With r2SCAN+rVV10, we obtain for the etch step Cl2(g) → Cl (held as an anion, near the surface but with no covalent bond to it) + Cl (on the site's own Ge and its neighbour Si), with the surface's Ge-Si (the named bond) parted (the first reaction of Cl2 near the Ge-Si dimer bond of (*Si)2(*SiCl)GeCl) on Si0.5Ge0.5(100) 2×1 with a single Cl bonded to each dimer atom (at a site where one Si atom starts bonded to Cl at 2.04, Ge at 2.38, Ge at 2.39, Ge at 2.46 Å, 1.22 nm² cell) (remark: one random arrangement of the alloy) a r‡(Cl-Cl), bond cleaved in the reaction of 2.11 Å and a ν_imag of the transition state (lower bound) of 78 1/cm.
Calculations on the etch step Cl2(g) → Cl (on its neighbour Si) + Cl (on the site's own Si), with the surface's Si-Si (the named bond) parted (the first reaction of Cl2 near the Si-Si dimer bond of (*Si)2(*SiH)SiH) on H-terminated Si(100)-(2×1), one H per dimer atom (1.18 nm² cell) with r2SCAN+rVV10 yield a r‡(Cl-Cl), bond cleaved in the reaction of 2.25 Å and a ν_imag of the transition state (lower bound) of 136 1/cm.
With r2SCAN+rVV10, we obtain for the etch step Cl2(g) → Cl (on 1 O) + Cl (on 1 Sn) (Cl2 breaking its Cl-Cl bond) on clean rutile-type SnO2(110) (1.29 nm² cell) (remark: sensitive to the slab's thickness) a TS bond distance of the Cl–Cl bond cleaved in the reaction of 2.19 Å.
Calculations on the etch step Cl2(g) → Cl (held as an anion, near the surface but with no covalent bond to it) + Cl (on 1 S) (Cl2 breaking its Cl-Cl bond) on monolayer WS2 (1.39 nm² cell) with r2SCAN+rVV10 yield a r‡(Cl-Cl), bond cleaved in the reaction of 3.12 Å and a ν_imag of the transition state (lower bound) of 100 1/cm.